Computed values

1. Ta(NtBu)(NEt2)3 adsorbed on fluorinated monoclinic ZrO2(-111), with 18.0 F per nm², 0.56 intact molecules per nm²: r2SCAN+rVV10 (remark: the surface is metastable, as it has a lower form; a bond of the surface opens) E$_{def}$,surf 2.42 eV, molecular deformation energy on adsorption 1.08 eV, interaction energy of the deformed adsorbate and surface -5.16 eV, E$_{c}$^nl contribution to E$_{ads}$ -0.80 eV
2. a-InGaO (In:Ga = 1:1), O atom (bonded to 2 In and 1 Ga; 3.22 Å from the defect) at an O vacancy (charge 0; the missing O was bonded to 2 In and 1 Ga; nearest metals In at 1.6 Å, In at 1.8 Å, Ga at 2.2 Å, Ga at 3.6 Å and Ga at 3.7 Å): LAK on r2SCAN geometries (remark: such values missed their lab check; a learned potential made the glass) oxygen-17 quadrupolar coupling C_Q 4.42 MHz
3. Cl impurity at the bcc Mo Σ5 (310)[001] symmetric tilt GB, occupying Mo lattice sites, 6.37 solutes per nm²: r2SCAN + Landauer transport (remark: this method missed its lab check on pure metals' clean boundaries; the solute changed the boundary's structure; may not be converged) RA_doped − RA_clean 0.76 fΩ m², area-specific resistance 1.43 fΩ m², electron reflection coefficient R (mean) 63.7 %, Landauer conductance per unit cross-sectional area 0.4458 ×10¹⁵ S/m²
4. Pmn21-HfO$_{2}$ (polar orthorhombic) as a freestanding (100) slab 3 cation layers thick, clean slab, indexed to a 3.4 × 5.1 × 3.8 Å bulk cell: r2SCAN+rVV10 (remark: not checked against measurements; it may have no barrier to the lower form; only metastable; the k-mesh can miss a band edge) depth of the bulk conduction band minimum below the mean vacuum level of the two faces 1.71 eV
5. the reaction Ti(CH3CH(CH2)CH3)(CH3)Cl2* + H* → Ti(CH3)Cl2* + CH3CH(CH3)CH3* on Al-terminated γ-TiAl(110): r2SCAN+rVV10//rev-vdW-DF2 (remark: the same calculation in rev-vdW-DF2 missed its lab check; a much lower path may exist; the slab's lower magnetic state isn't used) energy barrier measured from the isolated adsorbed reactants 1.44 eV
6. gas-phase reaction HfF4(CO) → HfF4 + CO: ωB97M-V//PBE0-D3(BJ) (remark: not checked against measurements) bond dissociation enthalpy at 298 K 27.5 kJ/mol, reaction Gibbs energy, Δ$_{r}$G, at T = 298 K and p = 1 bar -9 kJ/mol, reaction Gibbs energy, Δ$_{r}$G, at T = 500 K and p = 1 bar -35 kJ/mol, reaction Gibbs energy, Δ$_{r}$G, at T = 700 K and p = 1 bar -61 kJ/mol
7. β-Si3N4 (P63/m), C on Si's site next to interstitial H, net spin 0 μB at charge -1 and 1 μB at charge -2: HSE (remark: it has rearranged away from the named sites; one charge is never the lowest (negative U); from an extrapolated curve; such values missed their lab check) E$_{rel}$ (q = -2, from the q = -1 geometry) 2.21 eV
8. amorphous InGaZnO4 (cooled at 3 K/ps), Ga atom (bonded to 4 O at 1.85 to 1.89 Å) (the lower in coupling of 2 such), defect-free, quenched sample 5: LAK on r2SCAN geometries (remark: such values missed their lab check; a learned potential made the glass) C_Q(⁷¹Ga) -10.1 MHz
9. amorphous In-Ga-Zn-O (In:Ga:Zn = 1:3:2), O atom (bonded to 3 Ga and 1 Zn; to 2 Ga and 1 Zn without the defect; 3.76 Å from the defect) at interstitial H (charge -1; as a hydroxyl; nearest metals Ga at 2.4 Å, Zn at 2.6 Å, In at 3.0 Å, Ga at 3.1 Å and Zn at 3.3 Å): r²SCAN (remark: not checked against measurements; a learned potential made the glass; metals trap two of the electrons, and in HSE06 such forms are almost never as stable as charge +1; includes a lasting rearrangement of the glass; without the cell's charged background, about 0.2 eV higher per unit of positive charge; with the core hole its sign may differ) O 1s binding energy shift without final-state effects, relative to the O average in the defect-free film 0.64 eV, initial-state O 1s core-level shift (CLS) from the same atom's binding energy in the pristine structure 0.33 eV
10. Cl-terminated Si(001)-(2×1), reaction GeCl2(g) + Cl* → GeCl3* (insertion in a surface bond) at a surface Si atom, computational cell spanning 2.36 nm^2: HSE06-D3(BJ)//r2SCAN+rVV10 with a ωB97M-V cluster correction (remark: not checked against measurements) E(TS) − E(adsorbed reactants) 1.11 eV, TS energy relative to isolated reactants 0.71 eV, energy barrier in the reverse direction 0.96 eV, effective activation barrier E$_{eff}$ (maximum height of any state above any preceding state) 1.11 eV
11. an adlayer of BH on Ru(0001), 1.02 nm² cell: rev-vdW-DF2 (remark: lies above a mixture of thinner and denser layers in rev-vdW-DF2) WF at 3.9 per nm² 5.03 eV, Δq$_{Bader}$ per adsorbate (mean, negative for electron gain) at 3.9 nm⁻² -0.07 e, WF at 9.8 per nm² 5.57 eV, Δq$_{Bader}$ per adsorbate (mean, negative for electron gain) at 9.8 nm⁻² -0.06 e
12. bare tungsten(110), reaction Mo(NtBu)2(NMe2)2 → Mo(NtBu)2(NMe2)* + NMe2* (Mo(NtBu)2(NMe2)2 = bis(tert-butylimido)bis(dimethylamido)molybdenum) at a full inhibitor layer of (dimethylamino)trimethylsilane (bound by SiMe3(NMe2) → SiC5H14N* + ½ H2; 2.0 per nm²), 1.48 nm² periodic slab model: rev-vdW-DF2//r2SCAN+rVV10 (remark: not checked against measurements; an unconfirmed saddle; its electronic state is in doubt; the inhibitors move aside, over an unknown barrier) E$_{TS}$ − E$_{IS}$, with the adsorbed state as initial state (IS) 2.69 eV
13. hydrogenated amorphous carbon with 36 atomic percent hydrogen (simulated as C$_{96}$H$_{54}$), one NO molecule, solute at rest in its lowest-energy site in one amorphous cell, centred 2.84 Å from the nearest atom of the solute-free host, minimum solute–host separation r(N–H) = 2.58 Å: r2SCAN+rVV10 (remark: the glass is a bond-switching model; the search can miss sites where the gas takes an electron or reacts) net charge of the molecule from Bader analysis -0.06 e, molecular spin population as a fraction of that of the isolated molecule 1, length of the intramolecular bond (r$_{intra}$) 1.171 Å, maximum atomic displacement of the glass 0.04 Å, glass strain energy 0.00 eV
14. the gas-phase dissociation GeF2(OH)2⁻ → GeF2(OH)⁻ + OH: ωB97M-V//ωB97X-D3(BJ) (remark: not checked against measurements) fragmentation energy at 0 K 1.77 eV
15. S atom adsorbed on the surface of a freestanding 1T-PtS$_{2}$ monolayer: dielectric-dependent range-separated hybrid r2SCAN (remark: a charge is only barely stable) equilibrium charge state at midgap 0.00 e, most positive thermodynamically stable charge 1 e, most negative thermodynamically stable charge -1 e
16. gaseous Ni(CO)2(PH3), name: dicarbonyl(phosphine)nickel: ωB97M-V without VV10//ωB97X-D3(BJ) (remark: not checked against measurements) isotropic static electronic polarizability 13.2 Å3